Simulation summary

1. Rh(CO)2 adsorbed on Rh(111) precovered with 9.9 O per nm², 1.01 nm² cell: rev-vdW-DF2 (remark: the search may have missed a lower arrangement of the layer) minimum Rh-Rh bond length between adsorbate and surface 2.79 Å, r(Rh–C) within the adsorbate 1.85 Å, r(C–O) within the adsorbate 1.15 Å